Formula, Symmetry, Method, Cell volume per atom [Å3/atom]
Ga₂GeTe, "I-42d, no. 122", r2SCAN+rVV10, 26.1